Computed values

Crystal  Space group  Case  Functional  Remark  Result
monoclinic Ba6Pd2N  P21/c  -  r²SCAN  -  DOS spin polarization at E_F -13 %
Sc5Fe2Au  I4/mcm  -  r²SCAN  -  Curie temperature (Tc) 517 K
tetragonal Fe3Pd12Au  P4/mmm  -  r²SCAN  -  principal EFG component V_zz at the Au site 3.10 ×10²¹ V/m²; gold electric field gradient (EFG) asymmetry parameter 0.00; magnitude of C_Q(Au) 41.0 MHz; highest nuclear quadrupole resonance frequency of gold 20.5 MHz
rhombohedral Y2Mn2Ni15  R-3m  -  r²SCAN + spin-orbit coupling  -  μ_orb of Y (spins ∥ c) -0.007 Bohr magnetons; μ_orb of Mn (spins ∥ c) 0.015 Bohr magnetons; Y orbital moment for magnetization along the a axis -0.004 Bohr magnetons; Mn orbital moment for magnetization along the a axis 0.015 Bohr magnetons
Rh2AuZn3  P4/mmm  197Au Mössbauer spectrum  r²SCAN  -  ΔE_Q(Au) -2.03 mm/s; principal EFG component V_zz at the Au site -19.2 ×10²¹ V/m²; gold electric field gradient (EFG) asymmetry parameter 0.00
monoclinic CuReCl6  C2/m  -  r²SCAN  -  Curie temperature (Tc) 30 K; mean-field transition temperature T_MF 86 K; spin-wave bandwidth 66 meV; spin-wave stiffness 44 meV Å²; exchange stiffness 0.19 pJ/m
tetragonal Ba2IrAgN  P4/mmm  -  r²SCAN+rVV10  -  principal EFG component V_zz at the Ir site -58.0 ×10²¹ V/m²; iridium electric field gradient (EFG) asymmetry parameter 0.00
tetragonal CrMnIr4Ga2  P4/mmm  -  r²SCAN  -  magnitude of C_Q(Mn) 0.506 MHz; highest nuclear quadrupole resonance frequency of manganese 0.147 MHz; principal EFG component V_zz at the Ir site 5.07 ×10²¹ V/m²; iridium electric field gradient (EFG) asymmetry parameter 0.54; magnitude of C_Q(Ir) 100 MHz; highest nuclear quadrupole resonance frequency of iridium 52.4 MHz
monoclinic Rb2PbPuS4  P2/m  -  r²SCAN+rVV10  -  calculated energy gap including spin-orbit interaction 0.41 eV
trigonal Sc4Ir2Cu3  P-3m1  -  r²SCAN  -  principal EFG component V_zz at the Ir site -20.8 ×10²¹ V/m²; iridium electric field gradient (EFG) asymmetry parameter 0.00; magnitude of C_Q(Ir) 411 MHz; highest nuclear quadrupole resonance frequency of iridium 205 MHz
cubic Cu4MnCl6F  F-43m  -  r²SCAN  -  Curie temperature (Tc) 132 K; mean-field transition temperature T_MF 154 K; asymptotic Curie temperature 154 K; spin-wave bandwidth 24 meV
tetragonal Ca4SbPO  I4mm  -  r²SCAN + spin-orbit coupling  -  intrinsic thermopower at 600 K with a scattering rate proportional to the density of states -771 μV/K
rhombohedral magnesium orthotellurate (Mg3TeO6)  R-3  manganese at the magnesium position (Mn_Mg), in the growth that favours it most  r²SCAN with HSE06 band edges  -  formation energy (E_F = E_g/2) 0.55 eV
rhombohedral tantalum diselenide (TaSe2)  R-3m  -  r²SCAN+rVV10  -  E above hull 38 meV/atom
β-nickel(II) sulfide  -  -  r²SCAN + spin-orbit coupling  -  μ_orb of Ni (spins ∥ c) 0.028 Bohr magnetons; Ni orbital moment for magnetization along the a axis 0.037 Bohr magnetons
rhombohedral Hf2AuZn16  R3m  -  r²SCAN  -  principal EFG component V_zz at the Au site -6.97 ×10²¹ V/m²; gold electric field gradient (EFG) asymmetry parameter 0.00; magnitude of C_Q(Au) 92.2 MHz; highest nuclear quadrupole resonance frequency of gold 46.1 MHz
tetragonal ThPSe  P4/nmm  hole transport  r²SCAN + spin-orbit coupling  The undoped crystal's own electrons and holes change the coefficient by 10 μV/K or more up to 10²¹ per cm³ at 300 K, up to 10²¹ at 600 K and up to 10²¹ at 900 K, and the second set's often at heavier doping and lower temperature too. Those values hang on the overlap, and on giving electrons and holes the same relaxation time. r2SCAN can close a real gap  Seebeck coefficient S at T = 300 K and doping concentration 1e+18 cm⁻³ 0 μV/K; Seebeck coefficient S at T = 300 K and doping concentration 1e+19 cm⁻³ 0 μV/K; Seebeck coefficient S at T = 300 K and doping concentration 1e+20 cm⁻³ 0 μV/K; Seebeck coefficient S at T = 300 K and doping concentration 1e+21 cm⁻³ 2 μV/K
eta-carbide-type Ti4Ir2O  -  -  r²SCAN  In frozen waves, with the same functional but other settings, in which its weak moments weren't kept, the mode nearest to the one at 19 cm⁻¹ lies at 31, so that frequency is doubtful  smallest Gruneisen parameter of phonon modes at 50 cm-1 and above 0.91
monoclinic SrPb2IrO6  P21/c  193Ir Mössbauer parameters  r²SCAN  -  ΔE_Q(Ir) -1.26 mm/s; principal EFG component V_zz at the Ir site -8.09 ×10²¹ V/m²; iridium electric field gradient (EFG) asymmetry parameter 0.26
tetragonal VPd6Ga  P4/mmm  -  r²SCAN + spin-orbit coupling  -  anisotropy constant K 0.023 MJ/m³; magnetic anisotropy energy (MAE) 0.016 meV per magnetic atom
tetragonal VPd6In  P4/mmm  -  r²SCAN + spin-orbit coupling  -  μ_orb of V (spins ∥ c) 0.010 Bohr magnetons; V orbital moment for magnetization along the a axis 0.010 Bohr magnetons
PrOBr  P4/nmm  interstitial O  r²SCAN+rVV10 with HSE06 band edges  further charges may be stable; 4f levels left out  ε(2+/0) − E_v 0.24 eV
monoclinic BaV3O8  P21/m  at 300 K  r²SCAN+U  -  median mean free path of heat-carrying phonons 1.6 nm; τ_median of heat-conducting phonons 0.76 ps
vertical PbI2/ZrSe3 heterostructure of monolayers  -  -  HSE06 with a spin-orbit shift  -  calculated energy gap of ZrSe3 1.222 eV; calculated energy gap of PbI2 2.450 eV
hexagonal CeCuSn  P63/mmc  -  r²SCAN  -  ε_1 at 633 nm 0.13; imaginary part of the relative permittivity at 633 nm 15
rhombohedral Rb2La2IrO7  R-3c  -  r²SCAN  -  principal EFG component V_zz at the Ir site 5.97 ×10²¹ V/m²; iridium electric field gradient (EFG) asymmetry parameter 0.03; magnitude of C_Q(Ir) 118 MHz; highest nuclear quadrupole resonance frequency of iridium 58.9 MHz
monoclinic MnIrO4  P21/c  -  r²SCAN+U  -  total spin magnetization with SOC 0.16 μB per formula unit
GaAlF6  R-3  Si on Al's site, in the growth that favours it most  r²SCAN with HSE06 band edges  further charges may be stable  defect formation energy at the valence band maximum (q = +1) -5.50 eV; defect formation energy at the valence band maximum (q = 0) 1.53 eV
sillenite Bi12GeO20  -  aluminum at the germanium position (Al_Ge)  r²SCAN with HSE06 band edges  -  ε(0/1-) − E_v 0.60 eV; E_c − ε(0/1-) 3.03 eV
orthorhombic SrCaZnSb2  Cmc21  -  r²SCAN + spin-orbit coupling  The undoped crystal's own electrons and holes change the coefficient by 10 μV/K or more up to 10¹⁹ per cm³ at 600 K and up to 10¹⁹ at 900 K, and the second set's often at heavier doping and lower temperature too. Those values, of which some even have their sign reversed, hang on the gap, and on giving electrons and holes the same relaxation time. r2SCAN usually makes a gap too narrow. HSE06 gives these bands a gap of 0.42 eV  intrinsic thermopower at 300 K -21 μV/K
bcc V(110) on a SiO2(110) [I-42d] substrate  -  -  r²SCAN+rVV10  -  dipole-induced potential shift at the interface 0.20 eV
rhombohedral AuSn4As3  R3m  -  r²SCAN+rVV10  -  principal EFG component V_zz at the Au site -24.3 ×10²¹ V/m²; gold electric field gradient (EFG) asymmetry parameter 0.00; magnitude of C_Q(Au) 322 MHz; highest nuclear quadrupole resonance frequency of gold 161 MHz